First-principles data

BaNiO3(10-10) [P63/mmc] with a Rb2O(111) [Fm-3m] overlayer was studied in r²SCAN+rVV10, where its ideal work of separation equals 0.698 J/m2, its minimum atom–atom distance between film and substrate equals 2.49 Å and its dipole-induced potential shift at the interface equals -1.13 eV.

InGaN2(010) [Pmc21] [wurtzite (10-10)] with a Pd2Si(0001) [P-62m] overlayer was studied in r²SCAN+rVV10 (remark: this method failed a lab check: work of separation), where its ideal work of separation equals 2.66 J/m2.

Cd2Ge2AsP3 (C2) was studied in hybrid DFT (HSE06), where its calculated Eg (direct) equals 1.35 eV and its bandgap calculated with spin–orbit coupling (SOC) equals 1.33 eV.

YZrN2 (R-3m) was studied in DFT (r2SCAN), where its bulk modulus K equals 216 GPa.

the interface of Si0.03125Ge0.96875 with Si0.28125Ge0.59375Sn0.125, (001) orientation, at the in-plane lattice constant of Ge was studied in HSE06 + spin-orbit coupling, where its conduction band step from Si0.03125Ge0.96875 to Si0.28125Ge0.59375Sn0.125 equals 0.0219 eV, its valence band step from Si0.28125Ge0.59375Sn0.125 to Si0.03125Ge0.96875 equals 0.00794 eV, its calculated band gap Eg of Si0.03125Ge0.96875 equals 0.733 eV and its calculated band gap Eg of Si0.28125Ge0.59375Sn0.125 equals 0.763 eV.

LuNbO4(010) [C2/c] grown on LaBO3(101) [Pnma] was studied in r²SCAN+rVV10 with HSE06 band edges, where its valence band step from LaBO3 to LuNbO4 equals 0.284 eV and its conduction band step from LaBO3 to LuNbO4 equals -1.25 eV.

Within HSE06 with r²SCAN's spin-orbit shift, GeI2 on PtSTe is found to have a calculated band gap Eg of PtSTe of 1.23 eV and a calculated band gap Eg of GeI2 of 2.66 eV.

Within r²SCAN+rVV10, GeSb2Te4(0001) [R-3m] with an Al5C3N(0001) [P63/mmc] overlayer is found to have an ideal work of separation of 0.388 J/m2, a minimum atom–atom distance between film and substrate of 3.17 Å and a dipole-induced potential shift at the interface of -0.566 eV.

Within r²SCAN+rVV10, ScTe4 (P4/mcc) is found to have a calculated electronic band gap of 0.0 eV.

Within DFT (r2SCAN), lanthanum copper oxyselenide (P4/nmm) is found to have a modulus of rigidity of 33 GPa and a Young's modulus (Y) of 88 GPa.

Within r²SCAN+rVV10, WP2(010) [Cmc21] with an Al(100) [Fm-3m] overlayer is found to have an ideal work of separation of 1.67 J/m2, a minimum atom–atom distance between film and substrate of 2.35 Å and a contact potential difference V_CPD of -0.753 eV.

CaPtF6(01-12) [R-3] with a Cu3VSe4(110) [P-43m] overlayer was studied in r²SCAN+rVV10, where its ideal work of separation equals 0.446 J/m2, its minimum atom–atom distance between film and substrate equals 1.96 Å and its dipole-induced potential shift at the interface equals -0.488 eV.

ScAlCO(01-12) [R-3m] with a GaN(10-10) [P63mc] overlayer was studied in r²SCAN+rVV10, where its ideal work of separation equals 1.49 J/m2, its minimum atom–atom distance between film and substrate equals 1.89 Å and its dipole-induced potential shift at the interface equals 0.514 eV.

Within DFT (r2SCAN), a W3Nb/HfO2 gate stack (remark: a learned potential made the glass; this method failed a lab check: effective work function on HfO₂) is found to have an EWF of 3.78 eV.

Within r²SCAN+rVV10 with HSE06 band edges, R-3m RbErS2(0001) on F-43m InP(111)B, fit 2 (remark: 4f levels left out) is found to have a valence band step from InP to RbErS2 of -0.920 eV and a conduction band step from InP to RbErS2 of 0.860 eV.

P-31c Ti6O(0001) on F-43m BN(111)B was studied in r²SCAN+rVV10 with HSE06 band edges (remark: this method failed a lab check: a barrier's change between two metals on one substrate), where its Schottky barrier Φn equals 4.57 eV and its Schottky barrier Φp equals 1.22 eV.